Calculations on RbGaF4 (No. 88) with r2SCAN meta-GGA yield an E_form of -2.96 eV/atom.

With r2SCAN meta-GGA, we obtain for L10 NiPt (P4/mmm) an E_form of -0.13 eV/atom. In experiments on Pt0.5Ni0.5 (alloy, Fm-3m), the formation enthalpy is -9.264 kJ/mol (298 K, solid solution, from solid Pt and Ni).

Calculations on YAlGe (No. 63) with r2SCAN meta-GGA yield an E_form of -0.72 eV/atom.

With GGA-PBE, we obtain for TbAsO4 (No. 88) an E_form of -2.35 eV/atom.

With rev-vdW-DF2, we obtain for BaBi2Te4 (No. 166) an E_form of -0.62 eV/atom.

Calculations on RbMgAs (P-6m2) with r2SCAN+rVV10 yield an E_form of -0.67 eV/atom.

Calculations on Li4PbO4 (No. 63) with HSE06 hybrid DFT yield an E_form of -1.62 eV/atom.

With r2SCAN meta-GGA, we obtain for Lu3In (No. 221) an E_form of -0.28 eV/atom.

With rev-vdW-DF2, we obtain for alpha-BiB3O6 an E_form of -2.25 eV/atom.

With r2SCAN meta-GGA, we obtain for RaSrSnO4 (No. 39) an E_form of -2.54 eV/atom.

With r2SCAN meta-GGA, we obtain for NbCoZnAl4 (No. 123) (no spin) an E_form of -0.38 eV/atom.

Calculations on klebelsbergite (Sb4O4(SO4)(OH)2) with r2SCAN+rVV10 yield an E_form of -1.41 eV/atom.